* OH-covered bixbyite In2O3(111), bridging OH site density 3.4 per nm², reaction O-InCl2* + H2O → O-InCl(OH)* + HCl (co-reactant's ligand exchange; following O-H* + InCl3 → O-InCl2* + HCl; the grafted In is bonded to one O and one OH of the surface), A = 1.78 nm² per surface cell: r²SCAN+rVV10 (remark: the saddle may be that of another motion) Bader charge on the reacting In atom in the transition state 1.83 e, Bader charge on the reacting Cl atom in the transition state -0.33 e, Bader charge on the reacting O atom in the transition state -1.23 e, Bader charge on the reacting H atom in the transition state 0.33 e
* clean InN(10-10), reaction NH3(g) → NH2* + H* (dissociative adsorption; NH2 goes to the In atom and H to the N atom) at two top atoms that face each other across a trough (bare In and bare N), 1.61 nm² cell: r²SCAN+rVV10 Bader charge on the reacting In atom in the transition state 1.56 e, Bader charge on the reacting H atom in the transition state 0.50 e
* clean (10-10)-oriented GaN surface, reaction NH3(g) → NH2* + H* (dissociative adsorption; NH2 goes to the In atom and H to the N atom) at two bonded surface atoms (bare In and bare N), A = 1.32 nm² per surface cell: r²SCAN+rVV10 Bader charge on the reacting In atom in the transition state 1.63 e, Bader charge on the reacting H atom in the transition state 0.50 e
* amorphous InGaZnO4 with 6.9 OH per nm², etch step *Zn + *OH + HF(g) → *Zn-F + H2O(g) (HF turning OH into H2O, with its F going to Zn), 1.16 nm² cell: r²SCAN+rVV10 (remark: one patch of a glass that a learned potential made; the saddle covers only part of the step; the surface is metastable, as it has a lower form) Bader charge on the reacting In atom in the transition state 1.99 e, Bader charge on the reacting O atom in the transition state -1.24 e, Bader charge on the reacting F atom in the transition state -0.81 e, Bader charge on the reacting H atom in the transition state 0.68 e